First-principles data

formula & space group & theory & computed direct band gap [eV] \\
\hline
rhombohedral Pb4 Se5 Sn1 & R-3m & r2SCAN & 0.287 \\